When In₃AlN₂As₂ (space group #8) is calculated with HSE, the theoretical VBM–CBM gap is 0.0 eV.

When NbV₅ (space group #65) (-1.5% isotropic strain within the (001) plane) is calculated with HSE, the theoretical VBM–CBM gap is 0.0 eV.

When Ti₂Mn₂Ir₂GaAl (space group #115) is calculated with r²SCAN (remark: doubtful), the theoretical VBM–CBM gap is 0.0 eV.

We ran HSE06+D3(BJ) on C₁₄H₁₈Br₂N₂Pd (space group #2) (at 6 gigapascals) and found that its theoretical VBM–CBM gap is 3.8 eV.